First-principles data

formula & space group & system & method & ¹⁴N HFC principal value Aii (lowest in magnitude) [MHz] & ¹⁴N principal hyperfine coupling constant (middle by magnitude) [MHz] & largest-magnitude principal value of the ¹⁴N hyperfine tensor [MHz] & core-polarization contribution to the ¹⁴N isotropic hyperfine coupling constant [MHz] \\
\hline
h-BN & P6_3/mmc, No. 194 & (Vac_N–Be_B) defect complex, at the measured lattice, charge -1, spin 1/2, about C2v symmetry, nucleus: N with 3 B at 1.44 to 1.45 Å, 4.09 Å from the atom with the most spin, mean of 2 alike & HSE06 hybrid DFT & 1.09 & 1.11 & 2.31 & -0.32 \\
w-AlN & - & (Ti_Al–Be_Al) defect complex, charge +1, spin 1/2, about Cs symmetry, nucleus: N with 3 Al at 1.89 Å, with the most spin & HSE06 hybrid DFT & -13.4 & -13.5 & 92.7 & -35.1 \\